Simulation summary

Compound  System  Method  Remark  Transition-state energy relative to the isolated neutral dangling bond, gas-phase H2 and a hole at the Si valence-band maximum [eV]  E_FS relative to isolated DB⁰ + H2(g) + h⁺ at the Si VBM [eV]
a Si dangling bond (backed by two Si and one O) near the interface of HfSiO4 on Si(001)  0.7 Å into the Si from interface 1, the upper (001) face of Si against HfSiO4, total charge +1, reaction: Si-H + H in a bond of the channel → bare Si + H2  HISS  one path at one site in one model; the same calculation in HSE06 missed its lab check  0.31  -0.44